{"formula": "amorphous In-Ga-Zn oxide (In:Ga:Zn = 1:3:6)", "case": "Zn atom (with a share of the trapped electrons; neighbours O at 1.99, 2.13 and 2.15 Å; H at 2.20 Å; nearest metal Zn at 2.53 Å; 1.63 Å from the defect) at an O vacancy holding one H (charge -1; as H on metal; the missing O was bonded to 1 In, 1 Ga and 2 Zn; nearest metals Zn at 1.6 Å, Zn at 1.8 Å, Ga at 2.2 Å, In at 2.3 Å and Zn at 2.6 Å)", "xc": "r2SCAN", "remark": "such values missed their lab check; a learned potential made the glass; it may ionize in a larger cell; metals trap two of the electrons, and in HSE06 such forms are almost never as stable as charge +1; the sign means little, as η is near 1", "zinc-67 quadrupolar coupling C_Q [MHz]": 21.8, "electric-field-gradient (EFG) asymmetry η": 0.89}
{"formula": "a-InZnO (In:Zn = 1:5)", "case": "Zn atom (bonded to 4 O; 3.33 Å from the defect) at interstitial H (charge -1; as H on metal; nearest metals Zn at 1.7 Å, Zn at 1.7 Å, Zn at 2.1 Å, Zn at 2.6 Å and In at 3.1 Å)", "xc": "r2SCAN", "remark": "such values missed their lab check; a learned potential made the glass; usually not the lowest form at this charge", "zinc-67 quadrupolar coupling C_Q [MHz]": -7.7, "electric-field-gradient (EFG) asymmetry η": 0.85}
{"formula": "amorphous Ga-Zn oxide (Ga:Zn = 1:5)", "case": "Zn atom (bonded to 4 O at 1.91 to 2.00 Å), defect-free, quenched sample 3", "xc": "r2SCAN", "remark": "such values missed their lab check; a learned potential made the glass", "zinc-67 quadrupolar coupling C_Q [MHz]": 24.0, "electric-field-gradient (EFG) asymmetry η": 0.63}
{"formula": "amorphous In-Zn oxide (In:Zn = 2:1)", "case": "Zn atom (bonded to 4 O at 1.92 to 2.04 Å), defect-free, quenched sample 5", "xc": "r2SCAN", "remark": "such values missed their lab check; a learned potential made the glass", "zinc-67 quadrupolar coupling C_Q [MHz]": 17.8, "electric-field-gradient (EFG) asymmetry η": 0.20}
{"formula": "a-GaZnO (Ga:Zn = 2:1)", "case": "Zn atom (bonded to 4 O at 1.91 to 1.97 Å), defect-free quenched configuration #3", "xc": "r2SCAN", "remark": "such values missed their lab check; a learned potential made the glass", "zinc-67 quadrupolar coupling C_Q [MHz]": 18.3, "electric-field-gradient (EFG) asymmetry η": 0.77}
{"formula": "amorphous Ga-Zn oxide (Ga:Zn = 1:2)", "case": "Zn atom (neighbours O at 1.87, 1.98, 1.99 and 2.22 Å; nearest metal Zn at 2.72 Å; 3.55 Å from the defect) at interstitial H (charge +1; as a hydroxyl; nearest metals Zn at 2.4 Å, Zn at 2.5 Å, Zn at 2.6 Å, Zn at 3.2 Å and Zn at 3.2 Å)", "xc": "r2SCAN", "remark": "such values missed their lab check; a learned potential made the glass", "zinc-67 quadrupolar coupling C_Q [MHz]": 27.8, "electric-field-gradient (EFG) asymmetry η": 0.69}
{"formula": "amorphous multicomponent oxide with In, Ga and Zn cations in a mole ratio of 5:1:6", "case": "Zn atom (bonded to 4 O; 3.69 Å from the defect) at an O vacancy (charge 0; the missing O was bonded to 1 In and 3 Zn; nearest metals In at 1.8 Å, Zn at 1.9 Å, Zn at 2.1 Å, Zn at 2.7 Å and Zn at 3.7 Å)", "xc": "HSE06 on r2SCAN geometries", "remark": "such values missed their lab check; a learned potential made the glass", "zinc-67 quadrupolar coupling C_Q [MHz]": -23.1}
{"formula": "amorphous In-Ga-Zn oxide (In:Ga:Zn = 2:1:3)", "case": "Zn atom (bonded to 4 O; 2.49 Å from the defect) at interstitial H (charge -1; as a hydroxyl; nearest metals Zn at 2.5 Å, Zn at 2.6 Å, Zn at 2.6 Å, Ga at 2.7 Å and In at 2.7 Å)", "xc": "HSE06 on r2SCAN geometries", "remark": "such values missed their lab check; a learned potential made the glass; it may ionize in a larger cell; metals trap two of the electrons, and in HSE06 such forms are almost never as stable as charge +1; the sign means little, as η is near 1", "zinc-67 quadrupolar coupling C_Q [MHz]": -16.2}
{"formula": "amorphous multicomponent oxide with In, Ga and Zn cations in a mole ratio of 1:1:2", "case": "Zn atom (bonded to 4 O at 1.89 to 2.02 Å), defect-free quenched configuration #8", "xc": "HSE06 on r2SCAN geometries", "remark": "such values missed their lab check; a learned potential made the glass", "zinc-67 quadrupolar coupling C_Q [MHz]": 19.5}
{"formula": "a-InZnO (In:Zn = 1:3)", "case": "Zn atom (bonded to 4 O; 3.76 Å from the defect) at interstitial H (charge -1; as H on metal; nearest metals Zn at 1.6 Å, Zn at 1.7 Å, Zn at 2.7 Å, In at 2.9 Å and Zn at 3.2 Å)", "xc": "HSE06 on r2SCAN geometries", "remark": "such values missed their lab check; a learned potential made the glass; usually not the lowest form at this charge; includes a lasting rearrangement of the glass", "zinc-67 quadrupolar coupling C_Q [MHz]": 7.6}
{"formula": "amorphous multicomponent oxide with In, Ga and Zn cations in a mole ratio of 2:1:2", "case": "Zn atom (with a share of the trapped electrons; neighbours O at 1.95 and 2.05 Å; H at 1.69 Å; nearest metal In at 2.54 Å; 1.69 Å from the defect) at an O vacancy with one H 2.2 Å away (charge -1; as H on metal; the missing O was bonded to 2 In and 1 Zn; the metals nearest to the vacant site are Zn at 1.7 Å, In at 2.0 Å, In at 2.4 Å, Zn at 2.9 Å and Ga at 3.5 Å)", "xc": "r2SCAN", "remark": "such values missed their lab check; a learned potential made the glass; metals trap two of the electrons, and in HSE06 such forms are almost never as stable as charge +1; the sign means little, as η is near 1", "zinc-67 quadrupolar coupling C_Q [MHz]": -13.5, "electric-field-gradient (EFG) asymmetry η": 0.95}
{"formula": "amorphous Ga-Zn oxide (Ga:Zn = 1:1)", "case": "Zn atom (bonded to 4 O; 3.07 Å from the defect) at an O vacancy holding one H (charge +1; as H on metal; the missing O was bonded to 1 Ga and 3 Zn; nearest metals Ga at 1.9 Å, Zn at 2.1 Å, Zn at 2.7 Å, Ga at 2.8 Å and Zn at 3.1 Å)", "xc": "r2SCAN", "remark": "such values missed their lab check; a learned potential made the glass", "zinc-67 quadrupolar coupling C_Q [MHz]": 23.0, "electric-field-gradient (EFG) asymmetry η": 0.84}
{"formula": "amorphous multicomponent oxide with In, Ga and Zn cations in a mole ratio of 3:2:1", "case": "Zn atom (bonded to 4 O; 3.38 Å from the defect) at interstitial H (charge -1; as H on metal; nearest metals Zn at 1.7 Å, In at 2.0 Å, Ga at 3.0 Å, In at 3.3 Å and Zn at 3.4 Å)", "xc": "LAK on r2SCAN geometries", "remark": "such values missed their lab check; a learned potential made the glass; usually not the lowest form at this charge; includes a lasting rearrangement of the glass", "zinc-67 quadrupolar coupling C_Q [MHz]": 15.1}
{"formula": "amorphous In-Ga-Zn oxide (In:Ga:Zn = 2:3:1)", "case": "Zn atom (bonded to 4 O at 1.95 to 2.05 Å), defect-free, quenched sample 7", "xc": "HSE06 on r2SCAN geometries", "remark": "such values missed their lab check; a learned potential made the glass", "zinc-67 quadrupolar coupling C_Q [MHz]": -11.8}
{"formula": "amorphous In-Ga-Zn oxide (In:Ga:Zn = 1:4:1)", "case": "Zn atom (bonded to 4 O; 3.19 Å from the defect) at an O vacancy holding two H (charge +2; as one H on metal and a hydroxyl; the missing O was bonded to 1 In, 1 Ga and 1 Zn; nearest metals Ga at 2.1 Å, Zn at 2.2 Å, In at 2.7 Å, Ga at 2.8 Å and Zn at 3.1 Å)", "xc": "LAK on r2SCAN geometries", "remark": "such values missed their lab check; a learned potential made the glass", "zinc-67 quadrupolar coupling C_Q [MHz]": 9.1}
{"formula": "a-InZnO (In:Zn = 1:2)", "case": "Zn atom (neighbours O at 1.94, 2.02, 2.03, 2.06 and 2.29 Å; nearest metal Zn at 2.97 Å; 2.92 Å from the defect) at interstitial H (charge +1; as a hydroxyl; nearest metals Zn at 2.3 Å, Zn at 2.5 Å, In at 2.7 Å, In at 2.7 Å and In at 2.7 Å)", "xc": "HSE06 on r2SCAN geometries", "remark": "such values missed their lab check; a learned potential made the glass; the sign means little, as η is near 1", "zinc-67 quadrupolar coupling C_Q [MHz]": -12.9, "electric-field-gradient (EFG) asymmetry η": 0.97}
{"formula": "amorphous InGaZnO4", "case": "Zn atom (bonded to 5 O; 3.39 Å from the defect) at an O vacancy (charge +2; the missing O was bonded to 1 In and 2 Zn; nearest metals Zn at 2.0 Å, In at 2.2 Å, Zn at 2.4 Å, Ga at 2.7 Å and Ga at 2.7 Å)", "xc": "HSE06 on r2SCAN geometries", "remark": "such values missed their lab check; a learned potential made the glass", "zinc-67 quadrupolar coupling C_Q [MHz]": 19.9}